Computed values

revTPSS run on anatase TiO₂ finished: computed band gap = 2.20 eV; vs experiment: band gap = 3.2 eV (anatase)
r2SCAN meta-GGA run on Hf₃Ta₂N₅ [C2/m, monoclinic], +1.2% (001) biaxial strain finished: lattice constant a = 10.73 Å, lattice constant b = 3.193 Å, lattice constant c = 7.620 Å, density = 14.13 g/cm³, mean distance to the nearest neighbour = 2.209 Å, shortest distance from Ta to its first shell of neighbours = 2.214 Å
r²SCAN+D3(BJ) run on C₂₈H₂₂O₂S₄ [P2₁/c, monoclinic], pressure: 2 GPa (remark: without LO-TO splitting) finished: highest zone-center phonon frequency = 3256 cm-1
rev-vdW-DF2 run on LaCuGeI [R-3m] finished: density of states within about 0.2 eV of the Fermi level = 0.516 states/eV per atom
HSE12 run on AuRh₇ [Fm-3m, cubic] (remark: without LO-TO splitting) finished: highest zone-center phonon frequency = 244 cm-1
AM05 run on Co2Pd3Fe [Pmm2], -1.5% uniaxial strain along [001] finished: volume = 12.7 Å³/atom
HSE06 hybrid DFT run on SrCu₄Sn [F-43m, cubic] finished: computed smallest direct gap = 1.257 eV
PET-OMat-S (machine-learned potential) run on NbV3O8 [P2/m] (remark: without LO-TO splitting) finished: highest zone-center phonon frequency = 849 cm-1
r2SCAN meta-GGA run on AgBC₄As₄ [P-43m, cubic] finished: computed band gap = 2.80 eV
HSE06 hybrid DFT run on ε-Ag₃Sn, applied [010]–[001] shear of +3% finished: density of states within about 0.2 eV of the Fermi level = 0.227 states/eV per atom, energy relative to the unstrained cell = 1.567 meV/atom, shear stress = 0.798 GPa
MACE-MPA-0 (machine-learned potential) run on W₄Ru₂CoCu [Amm2, orthorhombic], +1% [001] uniaxial strain finished: volume = 14.4 Å³/atom
SevenNet-l3i5 (machine-learned potential) run on Tl4WO5 [I4] (remark: doubtful) finished: elastic constant C44 = 15.64 GPa, Poisson's ratio (Hill average) = 0.247, longitudinal speed of sound in a polycrystal = 2.345 km/s, transverse speed of sound in a polycrystal = 1.360 km/s, elastic Debye temperature = 167.1 K
TASK run on Sr₃TiFe₂O₉ [P4/mmm, tetragonal], +0.8% [110] uniaxial strain finished: density of states within about 0.4 eV of the Fermi level = 0.122 states/eV per atom, spin polarisation near the Fermi level = 38.49 %, largest spin moment on one atom = 3.622 μB
DFT-LDA run on In₂Sc₃AlN₆ [Pm, monoclinic] finished: computed band gap = 1.15 eV
CHGNet 0.3.0 (machine-learned potential) run on Cu₄ZnCdGe₂S₂Se₆ [Cm, monoclinic], pressure: 1.5 GPa finished: volume = 21.7 Å³/atom
DFT (PBEsol) run on WAg₂Ni₂ [C2/m, monoclinic], -3% (001) biaxial strain finished: volume = 13.8 Å³/atom
MGGAC run on Rb₂PdH₆ [Fm-3m, cubic] finished: computed band gap = 4.27 eV
DFT (PBEsol) run on FeCo₃Au₃ [Cm, monoclinic], -3% [100] uniaxial strain finished: density of states within about 0.2 eV of the Fermi level = 0.832 states/eV per atom, spin polarisation near the Fermi level = -60.31 %, largest spin moment on one atom = 2.727 μB, energy relative to the unstrained cell = 2.914 meV/atom, uniaxial stress, positive in tension = -2.083 GPa
TM run on TaMoN₂ [P-6m2, hexagonal] finished: density of states within about 0.2 eV of the Fermi level = 0.466 states/eV per atom, mean Fermi velocity = 4.657 10⁵ m/s
PET-OMat-S (machine-learned potential) run on NiTi [P31m, trigonal], -1% [0001] uniaxial strain finished: energy relative to the unstrained cell = 0.363 meV/atom, uniaxial stress, positive in tension = -0.876 GPa
WC run on MgCd2Se3 [P3m1], on the lattice of MgCd2S3 finished: computed smallest direct gap = 1.211 eV
MACE-MPA-0 (machine-learned potential) run on LaMnCoP₂ [F222, orthorhombic] (remark: without LO-TO splitting) finished: highest zone-center phonon frequency = 342 cm-1
r2SCAN meta-GGA run on Pb₂ZnSnTe₄ [P4/mmm, tetragonal], pressure: 1 GPa finished: volume = 31.1 Å³/atom
MS0 run on YPd₂Sb [P6₃/mmc, hexagonal] finished: formation energy = -1.02 eV/atom
HSEsol run on MnPt₂PdCo₂ [P4mm, tetragonal] finished: net magnetic moment = 1.48 μB/atom
PET-OMAD-S (machine-learned potential) run on NbMoCdC [P-3m1, trigonal] finished: volume = 14.8 Å³/atom
PET-MAD-S 1.6 (machine-learned potential) run on Ba₂SnTiO₆ [Fm-3m, cubic], -4.5% [110] uniaxial strain finished: volume = 13.1 Å³/atom
PBEsol+DMFT run on Ti₂TaSn [P4₂/mmc, tetragonal], +2% (001) biaxial strain finished: computed band gap = 0.00 eV
r2SCAN meta-GGA run on YV2Ru3 [P4/mmm] finished: formation energy = -0.32 eV/atom
r2SCAN meta-GGA run on Ba₂LaTaO₆ [C2/m, monoclinic] finished: volume = 16.2 Å³/atom
PET-OMat-S (machine-learned potential) run on SrCd5 [F-43m] finished: elastic constant C11 = 24.70 GPa, elastic constant C12 = 35.58 GPa, elastic constant C44 = 1.54 GPa
r2SCAN meta-GGA run on BaSr₂CdTe₄ [P2/m, monoclinic] (remark: without LO-TO splitting) finished: highest zone-center phonon frequency = 150 cm-1